r2SCAN+U gives Ni2GeO4 (Fd-3m, cubic) a net moment of 0.00 μB per atom.
r²SCAN predicts that AuAlWO6 (C2/m, monoclinic) has a volume of 12.4 Å³ per atom.
r²SCAN predicts that BaBiSbSe2 (P3m1) has a volume of 33.1 Å³ per atom.
r2SCAN+rVV10 gives Hf2SiN4 (Pca21, orthorhombic) a density of 8.71 g/cm³, an energy above competing phases of 16 meV/atom and a cohesive energy of 7.07 eV/atom.
r2SCAN+rVV10 predicts that Gd2PdAuSe5 (P-1) has an energy of formation of -1.26 eV per atom.
r²SCAN gives alpha-NiS (P63/mmc) a density of 5.37 g/cm³, an energy above competing phases of -24 meV/atom and a cohesive energy of 4.29 eV/atom. Experiment gives NiS (P63/mmc) a density of 5.5 g/cm³ (NiAs type). Experiment gives NiS (phase not stated) a cohesive energy of 189 kcal/mol, or 4.1 eV per atom.
r²SCAN gives TiTa3N6 (Ia-3) a density of 9.84 g/cm³, an energy above competing phases of 73 meV/atom, a cohesive energy of 7.06 eV/atom and a states at Fermi level of 0.27 per eV per atom.
PBEsol gives Co4Pd6Pt4Be (I4/mmm, tetragonal) (remark: the magnetic order is undecided) a net moment of 0.61 μB per atom.
r²SCAN predicts that the (10-10) surface of Zr3Os3BeSi2 (P-62m, hexagonal) has a surface energy of 2.74 J/m².
r2SCAN+U gives NiFe2O4 (I212121, orthorhombic) a density of 5.29 g/cm³. In experiments on NiFe2O4 (Fd-3m), the density is 5.38 g/cm³ (theoretical (fully dense) density).
r²SCAN gives MgGaAsPo (R3m, rhombohedral) a shear modulus of 22 GPa and a Young's modulus of 56 GPa.
r2SCAN+rVV10 gives MgB2C2 (Cmce) an energy of formation of -0.23 eV per atom.